Ga2Se5 (I4/m, no. 87) was studied in HSE06, where its formation energy equals -0.4 eV per atom.